DFT results

monoclinic Ge3 Ni1 Pt7 Si5 (Pm), (001) plane strained biaxially by -2.4%
functional: DFT-PBEsol
longest distance from Pt to its first shell of neighbours: 3.152 Å
strain normal to the (001) plane: 3.034 %

orthorhombic Bi1 O6 Pb2 Ta1 (Amm2), (001) plane strained biaxially by +2.4%
functional: r²SCAN+rVV10
calculated smallest direct gap: 2.330 eV